DFT results

v2-sregTM run on Ca4Au3Sb (space group I4/mmm) finished: average DOS within approximately ±0.4 eV of the Fermi level = 0.454 states/eV per atom
r²SCAN+D3(BJ)-ATM run on TiCuAl (space group Amm2) finished: average DOS within approximately ±0.4 eV of the Fermi level = 0.513 states/eV per atom, spin polarization ratio near the Fermi energy = -3.83 %, maximum local spin moment = 1.179 μB
r²SCAN+SOC run on Pd5Au (space group C2/m) finished: average DOS within approximately ±0.4 eV of the Fermi level = 1.497 states/eV per atom
PBEsol+SOC run on B2 TiCo finished: average DOS within approximately ±0.4 eV of the Fermi level = 1.157 states/eV per atom, maximum local spin moment = 0.870 μB, largest orbital moment magnitude on any atom = 0.033 μB
HSE06 run on NbPd6Cu (space group P4/mmm), neutral Nb vacancy (V(Nb)), 32-atom simulation cell finished: average DOS within approximately ±0.4 eV of the Fermi level = 0.662 states/eV per atom
r2SCAN run on Y5AgZn2 (space group Fmmm), neutral Y vacancy (V(Y)) (15-fold site), 32-atom simulation cell finished: average DOS within approximately ±0.4 eV of the Fermi level = 1.089 states/eV per atom
optB88-vdW run on YPd (space group P21/m) finished: average DOS within approximately ±0.4 eV of the Fermi level = 0.669 states/eV per atom
MVS run on MgVRuCo (space group F-43m), neutral Mg vacancy (Vac(Mg)), 32-atom simulation cell finished: average DOS within approximately ±0.4 eV of the Fermi level = 0.561 states/eV per atom
optPBE-vdW run on CdSn2Te3 (space group I4/mmm), neutral Te on the Sn site (Te(Sn)), 30-atom simulation cell finished: average DOS within approximately ±0.4 eV of the Fermi level = 0.249 states/eV per atom
r2SCAN run on NbIr (space group P4/mmm), W dopant on an Ir site (W(Ir)), site fraction 1/16 finished: average DOS within approximately ±0.4 eV of the Fermi level = 0.729 states/eV per atom
PBEsol run on Ru2Pt2CuAgAl12 (space group I4mm) finished: average DOS within approximately ±0.4 eV of the Fermi level = 0.359 states/eV per atom
optPBE-vdW run on Mo9NiSi6 (space group C2) finished: average DOS within approximately ±0.4 eV of the Fermi level = 0.628 states/eV per atom
r2SCAN run on Ba11SrZn12Ga4 (space group P1) finished: average DOS within approximately ±0.4 eV of the Fermi level = 0.779 states/eV per atom
r2SCAN run on NiAgIn4 (space group P4/mmm), neutral Ni vacancy (V(Ni)), 24-atom simulation cell finished: average DOS within approximately ±0.4 eV of the Fermi level = 0.399 states/eV per atom
optB88-vdW run on Pt4SSe5Te2 (space group P3m1), I dopant on a Te site (I(Te)) (site 1 of 2), site fraction 1/6 finished: average DOS within approximately ±0.4 eV of the Fermi level = 0.323 states/eV per atom
rev-vdW-DF2 run on titanium disilicide (TiSi2) (space group P3212) finished: average DOS within approximately ±0.4 eV of the Fermi level = 0.424 states/eV per atom
PBEsol run on V8Zn (space group I4/mmm), Mo dopant on a vanadium site (Mo(V)) (next to 12 V and 2 Zn), site fraction 1/24 finished: average DOS within approximately ±0.4 eV of the Fermi level = 1.232 states/eV per atom
TASK run on Sc3Rh4Ga (space group R-3m), Cd dopant on a Ga site (Cd(Ga)), site fraction 1/4 finished: average DOS within approximately ±0.4 eV of the Fermi level = 0.277 states/eV per atom
HSE06 run on Hf4ZnN2S (space group P-6m2), O dopant on a N site (O(N)), site fraction 1/8 finished: average DOS within approximately ±0.4 eV of the Fermi level = 0.261 states/eV per atom
PBEsol+U run on Y4Zn3Ga (space group R-3m) finished: average DOS within approximately ±0.4 eV of the Fermi level = 0.821 states/eV per atom
PBEsol run on InPd4BiSb2 (space group Imm2) finished: average DOS within approximately ±0.4 eV of the Fermi level = 0.475 states/eV per atom, Hill shear modulus = 25.48 GPa, isotropic Young's modulus in the Voigt–Reuss–Hill (VRH) scheme = 71.24 GPa, maximum zone-centre vibrational frequency of the computational cell = 200.0 cm⁻¹, formation energy referenced to the Imm2 phases of InPd4Sb3 and InPd4Bi3 = 6.440 meV atom⁻¹, Poisson's ratio (Hill) = 0.398
r²SCAN+SOC run on Ba3Ga2 (space group P4/mbm) finished: average DOS within approximately ±0.4 eV of the Fermi level = 1.121 states/eV per atom
r2SCAN run on LaAgCuZn3 (space group P-6m2), neutral Zn vacancy (V(Zn)), 36-atom simulation cell finished: average DOS within approximately ±0.4 eV of the Fermi level = 0.488 states/eV per atom
PBEsol run on Zr4Mo4SiGe3 (space group Pm) finished: average DOS within approximately ±0.4 eV of the Fermi level = 0.479 states/eV per atom, Hill shear modulus = 98.48 GPa, isotropic Young's modulus in the Voigt–Reuss–Hill (VRH) scheme = 250.9 GPa, maximum zone-centre vibrational frequency of the computational cell = 395.6 cm⁻¹, formation energy referenced to the Pnma phases of ZrMoSi and ZrMoGe = -0.833 meV atom⁻¹, Poisson's ratio (Hill) = 0.274